Computed values

Compound, Symmetry, System, Theory, Remark, Result
MnFe3PtNi, No. 25, -, r²SCAN, -, D(E) averaged from about 0.2 eV below to about 0.2 eV above EF 0.446 states/eV per atom; spin polarisation of the electronic states near the Fermi level -37.53 %; largest on-site spin moment 3.618 Bohr magnetons
Mn2Fe3Pt2Ni, No. 25, pressure: 9 GPa, r²SCAN+rVV10, not the ground state, D(E) averaged from about 0.2 eV below to about 0.2 eV above EF 0.613 states/eV per atom; spin polarisation of the electronic states near the Fermi level -50.28 %; largest on-site spin moment 3.783 Bohr magnetons
CuAg2Se, C2/m, -, HSE, -, D(E) averaged from about 0.2 eV below to about 0.2 eV above EF 0.131 states/eV per atom
YCrNi4, No. 216, -, LDA, -, D(E) averaged from about 0.2 eV below to about 0.2 eV above EF 1.237 states/eV per atom; spin polarisation of the electronic states near the Fermi level 5.48 %; largest on-site spin moment 3.337 Bohr magnetons
AlRu7, No. 225, -, SOGGA, -, D(E) averaged from about 0.2 eV below to about 0.2 eV above EF 1.124 states/eV per atom
W2TaS2Se2Te2, No. 156, -, LDA, -, D(E) averaged from about 0.2 eV below to about 0.2 eV above EF 0.491 states/eV per atom
IrPbTe4, P2/m, -, LDA, -, D(E) averaged from about 0.2 eV below to about 0.2 eV above EF 0.474 states/eV per atom; Hill-averaged shear modulus GH 29.28 GPa; aggregate Young's modulus Y (VRH) 76.31 GPa; Poisson's ratio from the Hill-averaged bulk and shear moduli 0.303; longitudinal wave velocity of the polycrystalline aggregate 3.340 km s⁻¹; polycrystalline transverse sound velocity 1.775 km s⁻¹
tin telluride, No. 194, using the PbTe cell parameters, r²SCAN+rVV10, -, D(E) averaged from about 0.2 eV below to about 0.2 eV above EF 0.127 states/eV per atom
anti-CdCl2-type diyttrium carbide, -, "+1.5% (10-10) biaxial strain, out-of-plane dimension fixed", r²SCAN, -, D(E) averaged from about 0.2 eV below to about 0.2 eV above EF 0.772 states/eV per atom; Fermi velocity averaged over the Fermi surface 2.267 10⁵ m/s; E_strain 4.778 meV/atom; average in-plane stress (σxx + σyy)/2 (tensile > 0) 2.188 GPa
Ba2CaRuSe6, I4/m, +2.4% biaxial strain in the (001) plane, SOGGA, -, D(E) averaged from about 0.2 eV below to about 0.2 eV above EF 0.693 states/eV per atom; spin polarisation of the electronic states near the Fermi level -37.35 %; largest on-site spin moment 0.760 Bohr magnetons
NiAg6, I4/mmm, -, HSE, -, D(E) averaged from about 0.2 eV below to about 0.2 eV above EF 0.263 states/eV per atom
VPd6In, No. 123, -, LDA, -, D(E) averaged from about 0.2 eV below to about 0.2 eV above EF 0.576 states/eV per atom; spin polarisation of the electronic states near the Fermi level 34.80 %; largest on-site spin moment 0.320 Bohr magnetons
WNiP, P-62m, -, AM05, -, D(E) averaged from about 0.2 eV below to about 0.2 eV above EF 0.698 states/eV per atom
Zn2Ge3, No. 12, using the Mg2Ge3 cell parameters, HSE, -, D(E) averaged from about 0.2 eV below to about 0.2 eV above EF 0.411 states/eV per atom
nickel digermanide, No. 12, -, vdW-DF-cx, -, D(E) averaged from about 0.2 eV below to about 0.2 eV above EF 0.333 states/eV per atom
CoNiGeSi, Pm, +0.5% biaxial strain in the (001) plane, r²SCAN, -, D(E) averaged from about 0.2 eV below to about 0.2 eV above EF 0.312 states/eV per atom; E_strain 0.574 meV/atom; average in-plane stress (σxx + σyy)/2 (tensile > 0) 1.572 GPa